Simulation summary

MnFeCo3Ni3 in No. 66, -1% biaxial strain parallel to (001)
functional: r2SCAN meta-GGA
longest Fe–neighbour distance in the first coordination sphere: 2.524 Å
(001) out-of-plane strain: 1.419 %